Computed values

Y5PtTe4 (Fmmm, #69), Lu at the Y position (next to 6 Te), 1-in-15 replacement / optB88-vdW / density of states within about 0.4 eV of the Fermi level: 0.604 states/eV per atom
ordered In0.6Ga0.4Te (C2/m, #12), Sb at the In position (site 1 of 2), x_Sb = 16.7% / LDA / density of states within about 0.4 eV of the Fermi level: 0.429 states/eV per atom
Rh6BSn4 (P63/mmc, #194), neutral Rh-site vacancy, calculated in a cell of 44 atoms / r²SCAN / density of states within about 0.4 eV of the Fermi level: 0.283 states/eV per atom
CoFe (Pm-3m, #221), Be at the Fe position, 1-in-16 replacement / LDA / density of states within about 0.4 eV of the Fermi level: 0.971 states/eV per atom / spin polarisation near the Fermi level: -60.29 % / net spin moment of the cell: 65.23 μB / largest spin moment on one atom: 2.582 μB